Calculated properties

LAK on r2SCAN geometries run on amorphous In-Ga oxide (In:Ga = 3:1), In atom (bonded to 6 O at 2.10 to 2.44 Å), defect-free, quenched sample 8 (remark: such values missed their lab check, which had only other elements; a learned potential made the glass) finished: indium-115 quadrupolar coupling C_Q = 283 MHz
r2SCAN + Kubo-Greenwood on PBEsol geometries run on NiAl (Pm-3m), randomly placed Nb atoms on Al sites, 11.8 per 100 lattice sites, or 24% of the Al sites, begun with parallel moments, atoms at rest, averaged over directions (remark: this functional tends to overestimate metals' moments) finished: residual electrical resistivity of the up-spin subband alone (initial moments taken as spin up) = 230 μΩ cm, residual resistivity ρ_↓ of the spin channel antiparallel to the initial magnetic moments = 220 μΩ cm
r2SCAN molecular dynamics run on rearranged form of bare β-Si3N4(0001), one impact of a neutral 50 eV Ar atom, incident at 55° from the normal, on a line that passes 0.82 Å from N 0.5 Å below the top and 1.53 Å from Si 1.9 Å below the top, slab at 0 K, depths below the host's highest atom, negative above it (remark: one trajectory, not a mean) finished: nearest-neighbor distance dNN of the projectile at 115.5 fs = 3.80 angstrom
rev-vdW-DF2 run on bare GaN(10-10), ordered monolayer of the sulfonic acid C4H10O3S (R-SO3H → RSO3* + H*, R = butyl, H* on a surface anion) (remark: this kind of calculation missed its lab check) finished: packing density with the lowest energy per molecule among 2.43, 3.04 and 4.06 = 3.04 molecules/nm²